First-principles data

formula, space group, system, functional, remark, result
interstitial hydrogen near the interface between Si₂N₂O and Si(001), -, "1.0 Å into the Si from interface 1, bonded to 1 Si at charge +1, bonded to 1 Si at charge -1, Fermi level at the VBM of Si, against H2 molecules", DFT (r2SCAN), one site in one model; includes a wider rearrangement of the stack; not checked against measurements, "formation energy, charge state +1 -1.63 eV"
a-GaZnO (Ga:Zn = 1:5), -, "H atom (neighbours Zn at 1.67 Å (which has 3 O), Zn at 1.80 Å (4 O); nearest O at 2.71 and 2.86 Å) at interstitial H (charge -1; as H on metal; nearest metals Zn at 1.7 Å, Zn at 1.8 Å, Zn at 2.9 Å, Zn at 3.0 Å and Ga at 3.1 Å)", LAK on r2SCAN geometries, "such values missed their lab check, which had only other elements; a learned potential made the glass; usually not the lowest form at this charge", nuclear quadrupole coupling constant C_Q of ²H 0.058 MHz; ηQ 0.26
atomic P adsorbed on Al/Cu-terminated η2-CuAl(001) (axes b < c < a), -, -, optB88-vdW//rev-vdW-DF2, the same calculation in rev-vdW-DF2 missed its lab check, reaction energy of formation from gaseous PH₃ and gaseous H₂ -1.37 eV
amorphous indium gallium zinc oxide with an atomic ratio of In:Ga:Zn = 3:1:2, -, "In atom (with a share of the trapped electrons; neighbours O at 2.13, 2.14, 2.19 and 2.24 Å; nearest metal In at 2.78 Å; 2.05 Å from the defect) at an O vacancy (charge 0; the missing O was bonded to 3 In and 1 Ga; nearest metals In at 1.9 Å, In at 2.1 Å, In at 2.3 Å, Ga at 2.9 Å and Zn at 3.3 Å)", LAK on r2SCAN geometries, "such values missed their lab check, which had only other elements; a learned potential made the glass", C_Q(¹¹⁵In) -173 MHz; ηQ 0.51
reaction cod* → cyclo[CCH2CH2CHCHCH2CH2CH]* + H* on Al/Cu-terminated θ-CuAl2(101), -, "cod: 1,5-cyclooctadiene", optB88-vdW//rev-vdW-DF2, not checked against measurements, ΔE of reaction with adsorbates at infinite separation -0.05 eV
alpha-cristobalite SiO₂ (101) surface carrying 4.9 × 10¹⁴ NH₂/cm², -, "band of the C-C stretch of CH3 bonded to C (mixed with the N-C stretch of CH3 bonded to N; the higher in wavenumber of 2 such; 2 modes per cell) at the reacting site after the step N-H* + Hf(NEtMe)4 → N-Hf(NEtMe)3* + HNEtMe, 1.6 nm² cell", DFT (PBEsol), one of several forms of this termination; the product may have lower forms, average length of the stretching bonds 1.519 Å
single Cu-for-Si substitution in the surface plane of TiSi(210) with mixed Si/Ti termination, -, axes b < c < a, BEEF-vdW on rescaled rev-vdW-DF2 geometries, the same calculation in rev-vdW-DF2 missed its lab check on pure metals, "Cu_Si defect formation energy with chemical potentials from solid Cu and solid Si 1.94 eV; solute segregation energy (zero at the corresponding site 5.0 Å deep, negative where this site is more stable) 0.54 eV"
"Ru(EtCp)2 adsorbed on fluorinated bixbyite Y2O3(111), with 3.1 bridging F per nm²", -, "coverage 0.52 per nm², intact", r2SCAN+rVV10, -, slab deformation energy 0.11 eV; adsorbate contribution to the deformation energy 0.07 eV; interaction energy of adsorbate and substrate frozen in their adsorbed geometries -1.50 eV; nonlocal dispersion component of E_ads -0.65 eV
a-InGaO (In:Ga = 1:5), -, "Ga atom (bonded to 4 O; 3.24 Å from the defect) at an O vacancy holding two H (charge +2; as one H on metal and a hydroxyl; the missing O was bonded to 3 Ga; nearest metals Ga at 1.8 Å, Ga at 2.1 Å, Ga at 2.1 Å, Ga at 3.1 Å and Ga at 3.6 Å)", DFT (r2SCAN), "not checked against measurements; a learned potential made the glass; without the cell's charged background, about 0.2 eV higher per unit of positive charge; with the core hole its sign may differ", "Ga 1s BE shift (initial state only) vs. mean Ga BE of the defect-free film 0.39 eV; initial-state contribution to the Ga 1s binding energy shift, referenced to the same atom with no defect present 0.29 eV"
dipalladium silicide (Pd₂Si), P6̄2m, "boron trapped by the palladium vacancy, the lowest of the inequivalent Pd sites, B next to 2 Si and 4 Pd", DFT (r2SCAN), -, closest B-Si contact 2.09 Å; closest B-Pd contact 2.13 Å; distance from B to the nearest occupied ideal Pd lattice site 1.72 Å; shortest B–V_Pd distance 1.9 Å
aqueous-phase Si–N bond scission by F⁻/NH₄⁺ in the SiN_x model cluster Si(NH₂)F₂-N(SiH₃)₂, -, "3 further explicit waters, etchant at 1 mol/L, its parts already together, associative path", ωB97M-V/SMD//B3LYP-D4, this method missed its lab check, "electronic energy change from the separated reactants to the fourth transition state (transfer of hydrogen) -88.6 kJ/mol; ΔE(INT4, adduct) vs. separated reactants -103.3 kJ/mol; electronic energy change from the separated reactants to the fifth transition state (silicon–nitrogen bond cleavage) -91.8 kJ/mol; electronic energy of the post-reaction complex with respect to the separated reactants -147.7 kJ/mol"
clean W(110) surface, -, "surface W atom (bonded to 10 W, and to W of the adsorbate; level with the adsorbate-free surface's top heavy atom) beside the adsorbed product of the step WF5* → WF4* + F* (earlier: WF6 dissociates at its bond to F), coverage 0.88 per nm²", RPBE ΔSCF on r2SCAN+rVV10 geometries, "its lab check passed, but had no case like this; the product may have lower forms", "EB(W 4f7/2) (EF = 0, calibrated to one experimental line) 31.05 eV; ΔEB(W 4f7/2) relative to the substrate line -0.34 eV"
Si(100)-(2×1) slab with one OH at the same end of every dimer in a row and one H at the opposite end, -, "C atom (in C6H18N3Sn; bonded to 3 H and N; one of 6 alike) of the adsorbed product of the step O-H* + Sn(NMe2)4 → O-Sn(NMe2)3* + HNMe2, coverage 0.85 per nm²", r2SCAN+rVV10, "the surface is metastable, as it has a lower form; the product may have lower forms", distance from C to its nearest bonded H neighbour 1.09 Å; longest C-H bond distance 1.10 Å; bond length d(C-N) 1.45 Å; Δz above the uppermost heavy atom of the adsorbate-free surface 3.0 Å
niobium disilicide (NbSi₂), P6₂22, "gold diffusion by exchange with a vacancy, on Nb's site, paired with a vacancy of Nb", RPBE on r2SCAN geometries, the same calculation in r2SCAN missed its lab check; an upper bound, diffusion activation energy at constant vacancy concentration 4.52 eV
"SiH₂I adsorbed on the F-precovered (14.5 nm⁻²), Si-terminated (112) surface of tetragonal WSi₂", -, 1.24 nm² cell, optB88-vdW//rev-vdW-DF2, the same calculation in rev-vdW-DF2 missed its lab check on clean surfaces; the surface itself rearranges; the layer rearranges into a lower form than its reference; an adsorbed state may be short-lived; the layer has a lower arrangement that the search missed; may include a further rebuilding of the surface, coverage-induced change in adsorption energy from the clean surface (positive if weaker) 1.08 eV
a-InZnO (In:Zn = 1:2), -, "O atom (bonded to 2 In and 2 Zn; 2.87 Å from the defect) at an O vacancy (charge +2; the missing O was bonded to 2 In and 2 Zn; nearest metals Zn at 2.2 Å, In at 2.5 Å, In at 2.6 Å, Zn at 2.7 Å and Zn at 3.1 Å)", DFT (r2SCAN), "not checked against measurements; a learned potential made the glass; without the cell's charged background, about 0.2 eV higher per unit of positive charge; with the core hole its sign may differ", "O 1s BE shift (initial state only) vs. mean O BE of the defect-free film 0.09 eV; initial-state contribution to the O 1s binding energy shift, referenced to the same atom with no defect present 0.61 eV"
reaction HfCp(NH)Cl* → Hf(NH)Cl* + (Cp)* on Hf/N-terminated HfN(100), -, -, rev-vdW-DF2, this method puts whole depositions too far uphill, ΔE of reaction with adsorbates at infinite separation 0.47 eV
alpha-beryllium monoxide, -, "F_O, net spin 1 μB at charge -2 and 0 μB at charge -3, in a metastable form at charge -3", DD-r2SCAN, one charge is never the lowest (negative U); such values missed their lab check, "E_rel (q = -2, from the q = -3 geometry) 1.74 eV; Huang–Rhys factor on the q = -2 potential energy surface, starting from the q = -3 structure 33; effective phonon frequency ħΩ for charge state -2 in the -2/-3 configuration coordinate diagram 46 meV; E_rel (q = -3, from the q = -2 geometry) 2.11 eV; Huang–Rhys factor on the q = -3 potential energy surface, starting from the q = -2 structure 35; effective phonon frequency ħΩ for charge state -3 in the -2/-3 configuration coordinate diagram 54 meV"
amorphous indium gallium zinc oxide with an atomic ratio of In:Ga:Zn = 2:1:1, -, "In atom (bonded to 5 O; 3.23 Å from the defect) at an O vacancy with one H 2.3 Å away (charge -1; as H on metal; the missing O was bonded to 1 In and 2 Ga; the metals nearest to the vacant site are Ga at 1.7 Å, In at 1.7 Å, Ga at 2.2 Å, Zn at 3.2 Å and In at 3.2 Å)", LAK on r2SCAN geometries, "such values missed their lab check, which had only other elements; a learned potential made the glass; it may ionize in a larger cell; metals trap two of the electrons, and in HSE06 such forms are almost never as stable as charge +1", C_Q(¹¹⁵In) 189 MHz
"aqueous-phase reaction of HF, with H₃O⁺, on Ge(OH)₃-F that breaks its Ge-F bond", -, "3 further explicit waters, etchant at 1 mol/L, its parts already together, associative path", ωB97M-V/SMD//B3LYP-D4, this method missed its lab check, Gibbs energy of activation at 25 °C taken as the largest increase from the reactants or any preceding minimum on or off the reaction path 35.7 kJ/mol; log10 of the Eyring rate constant per bond (s⁻¹) at 25 °C and 1 M preassociated etchant 6.5
rutile tin(IV) oxide, -, "C_O, charge -1, 1 unpaired electron", HSE06 (partly with r2SCAN force constants) + T-matrix, not checked against measurements; the defect's scattering is probably a little low; a charged defect's resonance can depend on the cell's size; leaves out scattering by the defect's spin or reorientation, "minimum resonant phonon-scattering frequency, sharp or broad, from the phase shifts δ(ω) 4.7 THz"
β-Si₃N₄(0001) slab covered with 6.0 Cl/nm² and 6.0 NH/nm², -, "etch step (*N)2(*NH)SiCl + HF(g) + HF(g) → (*N)(*NH)SiClF + *NH + HF(g) (HF breaking the Si-N back bond (to *N), with a second HF as the proton's relay), 1.50 nm² cell", r2SCAN+rVV10, the saddle covers only a later part of the step, zero-point contribution to the activation barrier measured from the adsorbed reactant 0.02 eV; zero-point correction to the barrier measured from the separated reactants 0.14 eV
a-InGaZnO₄ with 6.9 surface OH sites per nm², -, "band of the Si-H stretch of SiH2 bonded to two O (the lower in wavenumber of 2 such; one mode per cell) at the reacting site after the step O-H* + O-SiH2(NEt2)* → (O)2SiH2* + HNEt2 (earlier: SiH2(NEt2)2 binds at O-H and loses NEt2 as HNEt2), 1.2 nm² cell", r2SCAN+rVV10, "not checked against measurements; one small patch, and a learned potential made the glass; the product may have lower forms", infrared band strength per cell for out-of-plane polarisation 14 km/mol
Ruddlesden-Popper phase Ba₅Hf₄O₁₃, -, "stress-free, space group I4/mmm, the ideal Ruddlesden-Popper cell's axes a ≤ b", DFT (PBEsol), the same calculation in r2SCAN+rVV10 missed its lab check; its symmetry isn't settled, frequency of the soft mode polarized along a 99 1/cm; soft-mode frequency ωs in the b direction 99 1/cm; soft-mode frequency along the c axis 112 1/cm; soft-mode fraction of the ionic dielectric constant along a 0.46; b-axis soft-mode contribution normalized to the b-axis ionic dielectric constant 0.46; Δε_soft/ε_ion along c 0.34
gas-phase dissociative ionization e⁻ + Si(NMe2)(OMe)3 → Si(OMe)3 + NMe2⁺ (rearranged) + 2 e⁻, -, -, ωB97M-V//ωB97X-D3(BJ), not checked against measurements, thermochemical onset at 0 K 10.21 eV
gas-phase dissociative ionization e⁻ + PMe2(OiPr) → PMe2 + OiPr⁺ (rearranged) + 2 e⁻, -, -, ωB97M-V//ωB97X-D3(BJ), not checked against measurements, thermochemical onset at 0 K 9.26 eV
the aqueous cleavage of the In-As bond of In(OH)2(H2O)-AsH2 (a cluster model of InAs) by HCl, -, "3 further explicit waters, etchant at 1 mol/L, its parts already together, a path on which the metal first binds the new group", ωB97M-V/SMD//B3LYP-D4, "this method missed its lab check; in ωB97M-V/SMD it lies below a neighboring minimum, so is no barrier from that side; includes the metal's uptake of water; the metal may hold too few waters", ΔG‡ for In-As bond cleavage via TS3 measured from the separated reactants at 25 °C -27.8 kJ/mol
bixbyite diindium trioxide, Ia3̄, "nearest-neighbor C_O–Ga_In pair, charge +3, spin 1/2, on the In site with 6 O at a mean 2.19 Å, about C1 symmetry, nucleus: In with 5 O at 2.08 to 2.19 Å, 4.11 Å from the atom with the most spin", hybrid DFT (HSE06), probably depends on the cell's size; the isotropic part lacks core polarization, smallest-magnitude principal component of the indium-115 hyperfine interaction 600 MHz; intermediate-magnitude principal value of the ¹¹⁵In hyperfine tensor 601 MHz; largest-magnitude principal component of the indium-115 hyperfine interaction 630 MHz
"La₂O₃(0001) (hexagonal, hydroxylated, 10.0 OH/nm²)", -, "C atom (in C6H16N2Zr; bonded to 3 H and N; one of 2 alike) of the adsorbed product of the step O-H* + O-Zr(NEtMe)3* → (O)2Zr(NEtMe)2* + HNEtMe (earlier: Zr(NEtMe)4 binds at O-H and loses NEtMe as HNEtMe), coverage 0.83 per nm²", r2SCAN ΔSCF on r2SCAN+rVV10 geometries, "not checked against measurements; one of several forms of this termination; the surface is metastable, as it has a lower form; the product may have lower forms", "initial-state part of the C 1s shift (relative to C bonded to 3 H and N in gaseous Zr(NEtMe)4, a mean over 4 such atoms) -0.97 eV"
amorphous indium gallium zinc oxide with an atomic ratio of In:Ga:Zn = 2:1:3, -, "36 Zn atoms, defect-free, quenched sample 5", DFT (r2SCAN), not checked against measurements; a learned potential made the glass, mean initial-state Zn 1s BE shift of the 29 atoms with 4 O nearest neighbors (vs. the overall Zn mean) -0.01 eV; mean initial-state Zn 1s BE shift of the 6 atoms with 5 O nearest neighbors (vs. the overall Zn mean) -0.11 eV
CH4 adsorbed on Si-terminated IrSi(011) (axes b < a < c) precovered with 8.9 CH3 per nm², -, 1.57 nm² cell, RPBE//rev-vdW-DF2, the same calculation in rev-vdW-DF2 missed its lab check on clean surfaces; the layer rearranges into a lower form than its reference, "adsorption energy, with more negative values meaning stronger binding 0.06 eV; coverage-induced change in adsorption energy from the clean surface (positive if weaker) -0.03 eV"
(110) surface of NiF₂, -, "ligand transfer F* + AlCl(CH3)2 → Cl* + AlF(CH3)2, which hands Cl to a top Ni atom (originally bonded to 5 F), 1.20 nm² cell", rev-vdW-DF2//r2SCAN+rVV10, not checked against measurements; the ligand ends on another atom, reaction energy from the deepest bound state found to the separated products 1.92 eV